Simulation summary

crystal, symmetry, case, theory, remark, result
α-cristobalite SiO2(101) surface with a single-silanol density of 4.9 nm⁻², -, "reaction O-SiMe3* + MoO2Cl2 → O-MoO2Cl* + SiMe3Cl (inhibitor's displacement; following O-H* + SiMe3(NMe2) → O-SiMe3* + HNMe2; the grafted Si is bonded to one O of the surface), surface supercell of 1.63 nm²", r²SCAN+rVV10, -, TS distance between the Mo and O atoms that become bonded 2.08 Å; TS distance between the Si and Cl atoms that become bonded 2.58 Å; transition-state interatomic distance of the Si–O bond broken in the reaction 2.38 Å; transition-state interatomic distance of the Mo–Cl bond broken in the reaction 2.52 Å; minimum possible magnitude of the imaginary frequency at the saddle point 159 1/cm
monoclinic hafnia, "P21/c, #14", "Ti interstitial, charge +3, spin 1/2, about C1 symmetry, nucleus: Hf with 7 O at 2.02 to 2.27 Å and 1 Ti at 2.69 Å, 2.69 Å from the atom with the most spin", r²SCAN on HSE06 geometries, hardly checked against measurements for such a metal; the isotropic part lacks core polarization, Hf-177 isotropic HFCC -5.72 MHz; ¹⁷⁷Hf anisotropic hyperfine parameter b (A∥ = a + 2b) 2.69 MHz